Relaxed structures from a DFT study of the reaction Fe* + SiF4(g) → [1 Si in Fe's place, with 1 F adsorbed]* + FeF3(g) at a top Fe atom (originally bonded to 5 O) on bare α-Fe2O3(01-12)

They can include metastable forms and reference structures, such as a clean host or a free molecule. Learned potentials proposed many of the starting structures, and made any amorphous part.

A slab (FFe59O90Si, net moment 5 μB), relaxed in r2SCAN+rVV10 with the first 50 atoms held:
151
Lattice="11.3597 0 0 0.7456 11.8824 0 0 0 30" pbc="T T F"
O 6.756 0.322 6.004
O 8.846 2.264 6
O 2.361 2.699 6.004
O 4.451 4.641 6
O 9.326 5.075 6.004
O 11.416 7.017 6
O 4.932 7.452 6.004
O 7.021 9.393 6
O 11.896 9.828 6.004
O 2.627 11.77 6
Fe 8.543 0.451 6.428
Fe 1.007 1.45 6.427
Fe 4.148 2.827 6.428
Fe 7.972 3.827 6.427
Fe 11.113 5.204 6.428
Fe 3.577 6.203 6.427
Fe 6.718 7.58 6.428
Fe 10.542 8.58 6.427
Fe 2.323 9.957 6.428
Fe 6.147 10.956 6.427
O 10.634 0.677 7.007
O 4.448 0.952 7.003
O 6.24 3.054 7.007
O 11.413 3.328 7.003
O 1.845 5.43 7.007
O 7.018 5.705 7.003
O 8.81 7.807 7.007
O 2.623 8.081 7.003
O 4.415 10.183 7.007
O 9.588 10.458 7.003
Fe 2.974 0.043 7.816
Fe 6.285 1.32 7.816
Fe 9.939 2.419 7.816
Fe 1.891 3.697 7.816
Fe 5.544 4.796 7.816
Fe 8.855 6.073 7.816
Fe 1.149 7.172 7.816
Fe 4.461 8.45 7.816
Fe 8.114 9.549 7.816
Fe 11.426 10.826 7.816
O 8.187 1.076 8.26
O 1.725 1.498 8.261
O 3.792 3.453 8.26
O 8.69 3.874 8.261
O 10.757 5.829 8.26
O 4.295 6.251 8.261
O 6.363 8.206 8.26
O 11.26 8.627 8.261
O 1.968 10.582 8.26
O 6.865 11.004 8.261
O 5.604 1.517 9.608
O 10.472 1.958 9.611
O 1.211 3.889 9.611
O 6.073 4.332 9.61
O 8.175 6.266 9.605
O 1.681 6.705 9.609
O 3.782 8.646 9.607
O 8.649 9.087 9.604
O 10.75 11.027 9.603
O 4.254 11.463 9.61
Fe 8.85 0.637 9.984
Fe 0.993 1.817 9.987
Fe 4.451 3.016 9.986
Fe 7.955 4.192 9.984
Fe 11.422 5.384 9.984
Fe 3.562 6.564 9.985
Fe 7.028 7.764 9.984
Fe 10.528 8.941 9.982
Fe 2.631 10.144 9.983
Fe 6.136 11.319 9.987
O 8.101 2.432 10.747
O 10.674 7.179 10.748
O 1.138 0.056 10.752
O 2.903 2.169 10.757
O 9.868 4.545 10.757
O 3.703 4.806 10.755
O 5.472 6.922 10.751
O 1.086 9.298 10.752
O 6.283 9.564 10.768
O 8.047 11.672 10.755
Fe 3.057 0.409 11.522
Fe 6.539 1.594 11.507
Fe 10.01 2.784 11.527
Fe 2.151 3.962 11.533
Fe 5.615 5.162 11.524
Fe 9.121 6.338 11.516
Fe 1.222 7.533 11.517
Fe 4.718 8.718 11.508
Fe 8.205 9.912 11.525
Fe 11.689 11.097 11.512
O 4.938 0.26 11.903
O 9.789 0.708 11.897
O 0.533 2.639 11.908
O 5.394 3.086 11.903
O 7.497 5.023 11.898
O 0.999 5.457 11.908
O 3.103 7.393 11.896
O 7.973 7.839 11.877
O 10.088 9.767 11.867
O 3.567 10.214 11.893
O 2.316 0.725 13.246
O 7.214 1.174 13.216
O 9.279 3.11 13.246
O 2.829 3.526 13.248
O 4.892 5.49 13.249
O 11.849 7.86 13.238
O 5.377 8.288 13.233
O 9.772 5.928 13.252
O 7.537 10.201 13.316
O 0.969 10.673 13.257
Fe 9.084 0.868 13.682
Fe 1.048 2.163 13.705
Fe 4.729 3.274 13.702
Fe 8.026 4.561 13.691
Fe 11.668 5.653 13.7
Fe 3.638 6.941 13.689
Fe 7.28 8.048 13.656
Fe 10.614 9.322 13.67
Fe 2.883 10.409 13.678
Fe 6.243 11.629 13.682
O 9.725 10.984 14.419
O 10.925 1.237 14.511
O 4.801 1.531 14.533
O 6.56 3.642 14.503
O 0.358 3.913 14.501
O 2.159 6.031 14.507
O 7.344 6.321 14.5
O 9.09 8.49 14.486
O 2.937 8.68 14.493
O 4.716 10.785 14.482
Fe 3.054 0.77 15.07
Fe 6.846 1.735 15.058
Fe 9.975 3.145 15.079
Fe 2.464 4.151 15.073
Fe 5.608 5.54 15.08
Fe 9.399 6.553 15.083
Fe 1.203 7.906 15.075
Fe 5.047 8.929 15.067
Si 8.225 10.23 15.123
Fe 12.02 11.279 15.115
O 7.354 11.687 15.346
O 6.877 9.134 15.402
O 8.622 1.888 15.491
O 2.161 2.331 15.489
O 4.251 4.29 15.5
O 9.123 4.722 15.501
O 11.195 6.672 15.486
O 4.763 7.122 15.507
O 11.692 9.481 15.476
O 2.44 11.409 15.514
F 8.884 10.059 16.584

A slab (FFe59O90Si, net moment 5 μB), relaxed in r2SCAN+rVV10 with the first 50 atoms held:
151
Lattice="11.3597 0 0 0.7456 11.8824 0 0 0 30" pbc="T T F"
O 6.756 0.322 6.004
O 8.846 2.264 6
O 2.361 2.699 6.004
O 4.451 4.641 6
O 9.326 5.075 6.004
O 11.416 7.017 6
O 4.932 7.452 6.004
O 7.021 9.393 6
O 11.896 9.828 6.004
O 2.627 11.77 6
Fe 8.543 0.451 6.428
Fe 1.007 1.45 6.427
Fe 4.148 2.827 6.428
Fe 7.972 3.827 6.427
Fe 11.113 5.204 6.428
Fe 3.577 6.203 6.427
Fe 6.718 7.58 6.428
Fe 10.542 8.58 6.427
Fe 2.323 9.957 6.428
Fe 6.147 10.956 6.427
O 10.634 0.677 7.007
O 4.448 0.952 7.003
O 6.24 3.054 7.007
O 11.413 3.328 7.003
O 1.845 5.43 7.007
O 7.018 5.705 7.003
O 8.81 7.807 7.007
O 2.623 8.081 7.003
O 4.415 10.183 7.007
O 9.588 10.458 7.003
Fe 2.974 0.043 7.816
Fe 6.285 1.32 7.816
Fe 9.939 2.419 7.816
Fe 1.891 3.697 7.816
Fe 5.544 4.796 7.816
Fe 8.855 6.073 7.816
Fe 1.149 7.172 7.816
Fe 4.461 8.45 7.816
Fe 8.114 9.549 7.816
Fe 11.426 10.826 7.816
O 8.187 1.076 8.26
O 1.725 1.498 8.261
O 3.792 3.453 8.26
O 8.69 3.874 8.261
O 10.757 5.829 8.26
O 4.295 6.251 8.261
O 6.363 8.206 8.26
O 11.26 8.627 8.261
O 1.968 10.582 8.26
O 6.865 11.004 8.261
O 5.608 1.52 9.604
O 10.475 1.952 9.604
O 1.215 3.895 9.606
O 6.074 4.339 9.606
O 8.17 6.266 9.599
O 1.683 6.714 9.608
O 3.781 8.649 9.616
O 8.647 9.085 9.607
O 10.75 11.014 9.608
O 4.249 11.455 9.611
Fe 8.864 0.623 9.985
Fe 0.996 1.801 9.99
Fe 4.443 3.018 9.983
Fe 7.959 4.193 9.98
Fe 11.432 5.398 9.982
Fe 3.556 6.596 9.986
Fe 7.011 7.761 9.982
Fe 10.539 8.948 9.99
Fe 2.642 10.144 9.987
Fe 6.125 11.295 9.983
O 9.872 4.543 10.744
O 3.702 4.82 10.748
O 10.676 7.186 10.749
O 6.261 9.539 10.747
O 1.151 0.041 10.763
O 2.905 2.168 10.755
O 8.1 2.433 10.75
O 5.463 6.938 10.787
O 1.093 9.301 10.756
O 8.047 11.673 10.752
Fe 3.054 0.412 11.538
Fe 6.543 1.605 11.472
Fe 10.013 2.775 11.516
Fe 2.142 3.984 11.508
Fe 5.617 5.161 11.503
Fe 9.132 6.322 11.496
Fe 8.218 9.902 11.493
Fe 1.2 7.561 11.564
Fe 4.744 8.719 11.614
Fe 11.688 11.073 11.554
O 4.949 0.257 11.864
O 9.798 0.714 11.884
O 0.534 2.648 11.881
O 5.398 3.083 11.881
O 7.494 5.015 11.88
O 0.999 5.483 11.901
O 3.101 7.42 11.919
O 7.971 7.806 11.852
O 10.078 9.766 11.908
O 3.636 10.232 11.976
O 9.257 3.091 13.228
O 2.786 3.537 13.241
O 4.878 5.466 13.227
O 9.755 5.878 13.236
O 7.414 10.083 13.207
O 1.077 10.688 13.22
O 2.361 0.759 13.266
O 7.17 1.073 13.277
O 11.806 7.9 13.258
O 5.385 8.287 13.403
Fe 6.46 11.615 13.524
Fe 7.343 8.104 13.607
Fe 9.106 0.895 13.692
Fe 1.065 2.211 13.675
Fe 4.687 3.275 13.659
Fe 8.051 4.576 13.663
Fe 11.649 5.672 13.692
Fe 3.629 6.883 13.668
Fe 2.883 10.486 13.728
Fe 10.4 9.353 13.818
O 10.071 11.107 14.401
O 10.963 1.324 14.511
O 4.771 1.585 14.482
O 6.563 3.658 14.477
O 0.341 3.94 14.47
O 2.147 6.039 14.494
O 7.3 6.339 14.492
O 9.036 8.302 14.507
O 2.96 8.689 14.572
O 4.963 10.882 14.677
Fe 3.037 0.896 15.129
Fe 6.799 1.809 15.08
Fe 9.98 3.131 15.069
Fe 2.448 4.187 15.08
Fe 5.641 5.451 15.057
Fe 9.385 6.507 15.094
Fe 1.157 7.926 15.052
Fe 11.977 11.297 15.052
Fe 4.799 8.678 15.27
O 2.457 11.423 15.438
O 8.591 1.895 15.475
O 2.11 2.403 15.542
O 4.248 4.232 15.465
O 9.095 4.692 15.496
O 11.186 6.65 15.486
O 11.68 9.485 15.51
O 4.695 6.912 15.603
O 7.164 11.841 15.715
Si 5.858 11.014 16.105
O 5.884 9.498 16.586
F 4.161 0.08 17.012

A slab (FFe59O90Si, net moment 5 μB), relaxed in r2SCAN+rVV10 with the first 50 atoms held:
151
Lattice="11.3597 0 0 0.7456 11.8824 0 0 0 30" pbc="T T F"
O 6.756 0.322 6.004
O 8.846 2.264 6
O 2.361 2.699 6.004
O 4.451 4.641 6
O 9.326 5.075 6.004
O 11.416 7.017 6
O 4.932 7.452 6.004
O 7.021 9.393 6
O 11.896 9.828 6.004
O 2.627 11.77 6
Fe 8.543 0.451 6.428
Fe 1.007 1.45 6.427
Fe 4.148 2.827 6.428
Fe 7.972 3.827 6.427
Fe 11.113 5.204 6.428
Fe 3.577 6.203 6.427
Fe 6.718 7.58 6.428
Fe 10.542 8.58 6.427
Fe 2.323 9.957 6.428
Fe 6.147 10.956 6.427
O 10.634 0.677 7.007
O 4.448 0.952 7.003
O 6.24 3.054 7.007
O 11.413 3.328 7.003
O 1.845 5.43 7.007
O 7.018 5.705 7.003
O 8.81 7.807 7.007
O 2.623 8.081 7.003
O 4.415 10.183 7.007
O 9.588 10.458 7.003
Fe 2.974 0.043 7.816
Fe 6.285 1.32 7.816
Fe 9.939 2.419 7.816
Fe 1.891 3.697 7.816
Fe 5.544 4.796 7.816
Fe 8.855 6.073 7.816
Fe 1.149 7.172 7.816
Fe 4.461 8.45 7.816
Fe 8.114 9.549 7.816
Fe 11.426 10.826 7.816
O 8.187 1.076 8.26
O 1.725 1.498 8.261
O 3.792 3.453 8.26
O 8.69 3.874 8.261
O 10.757 5.829 8.26
O 4.295 6.251 8.261
O 6.363 8.206 8.26
O 11.26 8.627 8.261
O 1.968 10.582 8.26
O 6.865 11.004 8.261
O 5.601 1.529 9.601
O 10.465 1.946 9.62
O 1.207 3.885 9.611
O 6.078 4.34 9.608
O 8.184 6.263 9.606
O 1.681 6.706 9.611
O 3.774 8.644 9.606
O 8.661 9.087 9.6
O 10.751 11.022 9.611
O 4.242 11.465 9.609
Fe 8.855 0.633 9.982
Fe 0.988 1.809 9.988
Fe 4.449 3.025 9.985
Fe 7.962 4.191 9.985
Fe 11.424 5.384 9.985
Fe 3.559 6.574 9.985
Fe 7.034 7.761 9.98
Fe 10.543 8.947 9.991
Fe 2.63 10.14 9.987
Fe 6.124 11.316 9.981
O 6.265 9.551 10.705
O 8.04 11.688 10.73
O 1.13 0.05 10.764
O 2.898 2.175 10.757
O 8.102 2.429 10.756
O 9.875 4.532 10.754
O 3.705 4.813 10.755
O 5.475 6.93 10.753
O 10.682 7.182 10.758
O 1.084 9.3 10.767
Fe 3.043 0.413 11.519
Fe 6.532 1.599 11.489
Fe 10.007 2.769 11.54
Fe 2.151 3.959 11.527
Fe 5.622 5.176 11.516
Fe 9.135 6.333 11.519
Fe 1.225 7.537 11.537
Fe 4.746 8.719 11.525
Fe 8.21 9.921 11.478
Fe 11.687 11.086 11.554
O 4.922 0.285 11.87
O 9.767 0.683 11.945
O 0.527 2.626 11.921
O 5.402 3.103 11.891
O 7.503 5.022 11.888
O 1.011 5.458 11.904
O 3.114 7.404 11.904
O 7.989 7.832 11.863
O 10.085 9.784 11.911
O 3.582 10.211 11.899
O 7.386 10.202 13.115
O 7.167 1.132 13.24
O 2.824 3.541 13.246
O 4.9 5.512 13.248
O 9.8 5.829 13.237
O 2.319 0.722 13.253
O 9.259 3.069 13.253
O 0.503 7.866 13.25
O 5.425 8.297 13.258
O 0.988 10.684 13.286
Fe 6.291 11.621 13.614
Fe 9.035 0.823 13.722
Fe 1.043 2.148 13.719
Fe 4.715 3.326 13.672
Fe 8.049 4.576 13.671
Fe 11.697 5.627 13.698
Fe 3.657 6.969 13.693
Fe 7.406 8.135 13.667
Fe 10.556 9.306 13.736
Fe 2.92 10.404 13.686
O 9.212 8.248 14.406
O 10.913 1.2 14.547
O 4.788 1.587 14.488
O 6.564 3.688 14.488
O 0.36 3.888 14.503
O 2.189 6.035 14.504
O 7.368 6.339 14.491
O 2.963 8.681 14.507
O 4.77 10.797 14.479
O 9.513 10.918 14.572
Fe 6.794 1.839 15.041
Fe 3.101 0.788 15.055
Fe 9.972 3.105 15.074
Fe 2.483 4.156 15.083
Fe 5.639 5.586 15.073
Fe 9.442 6.471 15.08
Fe 1.207 7.9 15.065
Fe 5.138 8.964 15.054
Fe 0.744 11.274 15.143
O 7.058 9.257 15.429
O 8.59 1.859 15.476
O 2.179 2.333 15.489
O 4.269 4.337 15.499
O 9.121 4.672 15.516
O 11.239 6.624 15.494
O 4.857 7.186 15.546
O 11.68 9.491 15.481
Si 8.168 10.508 15.536
O 2.511 11.404 15.538
O 7.23 11.834 15.507
F 8.833 10.292 16.959

A slab (FFe59O90Si, net moment 5 μB), relaxed in r2SCAN+rVV10 with the first 50 atoms held:
151
Lattice="11.3597 0 0 0.7456 11.8824 0 0 0 30" pbc="T T F"
O 6.756 0.322 6.004
O 8.846 2.264 6
O 2.361 2.699 6.004
O 4.451 4.641 6
O 9.326 5.075 6.004
O 11.416 7.017 6
O 4.932 7.452 6.004
O 7.021 9.393 6
O 11.896 9.828 6.004
O 2.627 11.77 6
Fe 8.543 0.451 6.428
Fe 1.007 1.45 6.427
Fe 4.148 2.827 6.428
Fe 7.972 3.827 6.427
Fe 11.113 5.204 6.428
Fe 3.577 6.203 6.427
Fe 6.718 7.58 6.428
Fe 10.542 8.58 6.427
Fe 2.323 9.957 6.428
Fe 6.147 10.956 6.427
O 10.634 0.677 7.007
O 4.448 0.952 7.003
O 6.24 3.054 7.007
O 11.413 3.328 7.003
O 1.845 5.43 7.007
O 7.018 5.705 7.003
O 8.81 7.807 7.007
O 2.623 8.081 7.003
O 4.415 10.183 7.007
O 9.588 10.458 7.003
Fe 2.974 0.043 7.816
Fe 6.285 1.32 7.816
Fe 9.939 2.419 7.816
Fe 1.891 3.697 7.816
Fe 5.544 4.796 7.816
Fe 8.855 6.073 7.816
Fe 1.149 7.172 7.816
Fe 4.461 8.45 7.816
Fe 8.114 9.549 7.816
Fe 11.426 10.826 7.816
O 8.187 1.076 8.26
O 1.725 1.498 8.261
O 3.792 3.453 8.26
O 8.69 3.874 8.261
O 10.757 5.829 8.26
O 4.295 6.251 8.261
O 6.363 8.206 8.26
O 11.26 8.627 8.261
O 1.968 10.582 8.26
O 6.865 11.004 8.261
O 5.602 1.519 9.609
O 10.479 1.955 9.604
O 1.218 3.895 9.608
O 6.072 4.339 9.607
O 8.167 6.259 9.596
O 1.684 6.717 9.607
O 3.781 8.654 9.619
O 8.649 9.08 9.603
O 10.75 11.013 9.603
O 4.251 11.46 9.613
Fe 8.864 0.62 9.985
Fe 1.003 1.79 9.996
Fe 4.434 3.011 9.983
Fe 7.963 4.178 9.98
Fe 11.432 5.401 9.978
Fe 3.552 6.6 9.984
Fe 7.011 7.758 9.977
Fe 10.547 8.947 9.988
Fe 2.651 10.162 9.991
Fe 6.116 11.304 9.985
O 9.873 4.538 10.74
O 10.676 7.183 10.744
O 6.26 9.543 10.744
O 1.157 0.045 10.778
O 2.906 2.162 10.774
O 8.091 2.424 10.752
O 3.699 4.822 10.751
O 5.462 6.945 10.781
O 1.099 9.305 10.753
O 8.047 11.67 10.755
Fe 6.53 1.595 11.489
Fe 10.024 2.772 11.511
Fe 2.124 3.984 11.498
Fe 5.63 5.176 11.465
Fe 9.135 6.31 11.49
Fe 8.227 9.889 11.461
Fe 3.059 0.422 11.611
Fe 1.205 7.567 11.56
Fe 4.735 8.738 11.608
Fe 11.698 11.061 11.562
O 7.967 7.786 11.837
O 4.962 0.26 11.901
O 9.8 0.71 11.866
O 0.54 2.645 11.888
O 5.389 3.089 11.883
O 7.491 5.005 11.881
O 1.001 5.49 11.891
O 3.104 7.428 11.921
O 10.081 9.755 11.895
O 3.631 10.249 11.98
O 9.246 3.079 13.222
O 2.764 3.547 13.245
O 4.883 5.471 13.228
O 9.749 5.873 13.23
O 11.798 7.897 13.248
O 7.454 10.027 13.19
O 1.084 10.695 13.224
O 7.154 1.085 13.283
O 2.366 0.754 13.355
O 5.381 8.282 13.393
Fe 6.506 11.522 13.54
Fe 4.652 3.456 13.598
Fe 7.332 8.069 13.59
Fe 9.11 0.901 13.657
Fe 1.1 2.182 13.684
Fe 8.04 4.561 13.668
Fe 11.646 5.687 13.677
Fe 3.642 6.926 13.677
Fe 10.368 9.334 13.807
Fe 2.912 10.549 13.762
F 4.676 1.688 14.443
O 0.328 3.958 14.437
O 10.024 11.105 14.365
O 10.95 1.324 14.48
O 6.549 3.639 14.489
O 2.157 6.062 14.487
O 7.293 6.316 14.491
O 9.018 8.275 14.505
O 2.958 8.715 14.578
O 4.914 10.871 14.587
Fe 10.01 3.131 15.048
Fe 1.155 7.936 15.04
Fe 11.904 11.275 15.029
Fe 6.868 1.824 15.087
Fe 2.41 4.214 15.095
Fe 5.639 5.48 15.096
Fe 9.388 6.491 15.094
Fe 4.805 8.745 15.278
O 4.23 4.257 15.449
Fe 2.868 0.863 15.501
O 8.627 1.891 15.5
O 9.093 4.677 15.483
O 11.19 6.642 15.475
O 11.613 9.46 15.487
O 2.334 11.391 15.508
O 6.317 0.001 15.554
O 2.014 2.467 15.584
O 4.721 6.963 15.607
Si 5.705 11.164 16.107
O 5.811 9.63 16.583
O 4.025 0.329 16.869
